At the r²SCAN level, Sr2MgF6 (I4/mmm, No. 139) shows an electrons per atom (filled shells, F 2p) of 5.8 and a band centre from the valence band top (filled shells, F 2p) of -1.22 eV.

At the r2SCAN+rVV10 level, C7H4Ag2O6S (P-1, No. 2) shows a bulk modulus of 36 GPa.

At the r2SCAN+U level, Sr2NiSbO6 (C2/m) shows a states at Fermi level with spin-orbit coupling of 0.02 per eV per atom.

At the r²SCAN level, SrPdSn2 (Cmcm, No. 63) shows a states at Fermi level with spin-orbit coupling of 0.32 per eV per atom.

At the r²SCAN level, Mg2InGa8 (P4/mmm, No. 123) shows a colour CIELAB (L*) of 94, a colour CIELAB (a*) of 0.00, a colour CIELAB (b*) of 0.00 and a colour CIELAB (C*) of 0.00.

At the r2SCAN+rVV10 level, C6H13O3P (P21/m) shows a field gradient Vzz (P) of -4.99 ×10²¹ V/m² and a field gradient's asymmetry (P) of 0.16.

According to r²SCAN, BaMgGe (P6_3/mmc, No. 194) has an electrons per atom (filled shells, Ba 5p) of 6.0, a band centre from the valence band top (filled shells, Ba 5p) of -13.92 eV, an electrons per atom (filled shells, Ge 4s) of 1.7, a band centre from the valence band top (filled shells, Ge 4s) of -7.81 eV, an electrons per atom (filled shells, Ge 4p) of 4.4 and a band centre from the valence band top (filled shells, Ge 4p) of -1.46 eV.

At the HSE level, hexagonal rubidium hexafluorogermanate (P6_3mc, No. 186) shows a computed band gap of 8.73 eV.

According to r²SCAN, AsTeO5 (C2/c, No. 15) has a formation energy of -1.02 eV per atom.

At the r²SCAN level, ordered In0.5Ga0.5Sn (P4/mmm, No. 123) shows a volume of 25.1 Å³ per atom.

According to r²SCAN, Ca4AuGa (C2/c) has a nearest neighbours (Ca–Au) of 3.01 Å and a nearest neighbours (Ca–Ga) of 3.09 Å.

According to r²SCAN, TiIrPdZn (I-4m2, No. 119) has an interband ε2 (0.5 eV) of 24, an interband ε2 (0.75 eV) of 28, an interband ε2 (1 eV) of 24, an interband ε2 (1.25 eV) of 23, an interband ε2 (1.5 eV) of 24 and an interband ε2 (2 eV) of 25.

According to r²SCAN, SrPt3Rh4O12 (Im-3, No. 204) has a permittivity at 633 nm (ε1) of 9.2 and a permittivity at 633 nm (ε2) of 5.1.

At the r²SCAN level, SrIr2GaSn (P4/nmm, No. 129) shows a states at Fermi level with spin-orbit coupling of 0.41 per eV per atom.

According to r²SCAN, C49 titanium disilicide has a colour CIELAB (L*) of 77, a colour CIELAB (a*) of 0.00, a colour CIELAB (b*) of 1 and a colour CIELAB (C*) of 1.

At the HSE level, KCuMnTe3 (P2_1/m, No. 11) shows a computed band gap of 0.00 eV.